Computed values

γ-SnF2 (P41212), (001) surface, 10.3 Å film / LDA (remark: doubtful: it includes the strain energy of another functional's geometry) / surface energy 0.4 J/m2
HfPtGe2 (Pmn21), (100) surface, 7.7 Å film / r²SCAN (remark: doubtful: it includes the strain energy of another functional's geometry) / surface energy 1.5 J/m2
Sn₄PbS₃Te₂ (R3m, No. 160), (112̄0) surface, 4.3 Å slab / PW91 (remark: doubtful: it includes the strain energy of another functional's geometry) / surface energy 0.2 J/m2
Ni₄As₃Bi (Imm2, No. 44), (100) surface, 7.3 Å slab / GGA-PBEsol / surface energy 0.9 J/m2
potassium telluride (Fm3̄m, No. 225), (111) surface, 14.3 Å slab / GGA-PBE / surface energy 0.1 J/m2
TiPdSi₂ (Pmc2₁, No. 26), (010) surface, 9.5 Å slab / GGA-PBE (remark: doubtful: it includes the strain energy of another functional's geometry) / surface energy 1.3 J/m2
alpha-zirconium monosilicide (Pnma, No. 62), (010) surface, 7.6 Å slab / GGA-PBEsol (remark: doubtful: it includes the strain energy of another functional's geometry) / surface energy 2.0 J/m2
HZO (Pmmn, No. 59), (100) surface, 3.5 Å slab / LDA / surface energy 1.2 J/m2
monoclinic ZrO2 (P21/c), (010) surface, 7.8 Å film / PET-OMat-S (machine-learned potential) / surface energy 2.2 J/m2 [measured: ZrO2 (monoclinic, P21/c): mean surface energy 3.4 J/m² (surface enthalpy, anhydrous surface, averaged over facets, calorimetry on nanoparticles)]
MnFeB₂ (Pmn2₁, No. 31), (100) surface, 5.9 Å slab / MACE-MPA-0 (machine-learned potential) / surface energy 2.8 J/m2
Li₄AlTaO₆ (Amm2, No. 38), (010) surface, 15.5 Å slab / LDA (remark: doubtful: it includes the strain energy of another functional's geometry) / surface energy 0.6 J/m2
WMo (Cmmm, No. 65), (100) surface, 9.4 Å slab / PET-OMat-S (machine-learned potential) / surface energy 3.5 J/m2
C54 titanium digermanide, (010) surface, 13.0 Å slab / GGA-PBE / surface energy 1.3 J/m2
Heusler FeCo₂Ge (Fm3̄m, No. 225), (110) surface, 4.1 Å slab / PET-OMat-S (machine-learned potential) / surface energy 1.6 J/m2
AlB2-type molybdenum diboride, (112̄0) surface, 10.6 Å slab / r²SCAN / surface energy 2.2 J/m2
β-NaFeO2-type magnesium silicon nitride, (100) surface, 13.3 Å slab / GGA-PBE / surface energy 1.8 J/m2
B11 ZrAg (P4/nmm), (100) surface, 6.9 Å film / GGA-PBEsol / surface energy 1.8 J/m2
WMoC₂ (P6̄m2, No. 187), (112̄0) surface, 5.8 Å slab / PET-MAD-S 1.6 (machine-learned potential) / surface energy 3.7 J/m2
rutile stannic oxide (P4₂/mnm, No. 136), (001) surface, 4.9 Å slab / MACE-MPA-0 (machine-learned potential) / surface energy 2.0 J/m2
WGeSi (I4mm), (110) surface, 11.5 Å film / PW91 (remark: doubtful: it includes the strain energy of another functional's geometry) / surface energy 1.9 J/m2
Al2PAs (Pmn21), (110) surface, 10.2 Å film / PET-OMat-S (machine-learned potential) / surface energy 0.7 J/m2
CeAgCuGe₂ (I4̄m2, No. 119), (100) surface, 4.2 Å slab / GGA-PBEsol (remark: doubtful: it includes the strain energy of another functional's geometry) / surface energy 1.3 J/m2
antifluorite Be2B (Fm-3m), (111) surface, 10.6 Å film / RPBE (remark: doubtful: it includes the strain energy of another functional's geometry) / surface energy 2.2 J/m2
Ti₂CN (R3̄m, No. 166), (112̄0) surface, 4.5 Å slab / LDA / surface energy 3.9 J/m2
In₂Ga₃P₅ (Cm, No. 8), (010) surface, 4.0 Å slab / GGA-PBE / surface energy 0.5 J/m2
MgZn₂S₃ (Cm, No. 8), (010) surface, 17.2 Å slab / LDA / surface energy 0.7 J/m2
La₃YO₆ (P3m1, No. 156), (112̄0) surface, 7.7 Å slab / SevenNet-0+D3(BJ) (machine-learned potential) / surface energy 1.2 J/m2
Zr₃CN₂ (Immm, No. 71), (001) surface, 4.9 Å slab / GGA-PBEsol / surface energy 2.8 J/m2
molybdenum (Im3̄m, No. 229), (111) surface, 5.5 Å slab / revPBE (remark: doubtful: it includes the strain energy of another functional's geometry) / surface energy 3.1 J/m2 [measured: Mo (Im-3m): mean surface energy 2.6 J/m²]
D023 zirconium trialuminide (I4/mmm, No. 139), (100) surface, 10.0 Å slab / GGA-PBEsol (remark: doubtful: it includes the strain energy of another functional's geometry) / surface energy 1.9 J/m2
NbAl₁₂ (Im3̄, No. 204), (001) surface, 11.4 Å slab / LDA (remark: doubtful: it includes the strain energy of another functional's geometry) / surface energy 1.3 J/m2
Ga₃Al₂P₄As (Cm, No. 8), (010) surface, 7.8 Å slab / GGA-PBEsol / surface energy 0.9 J/m2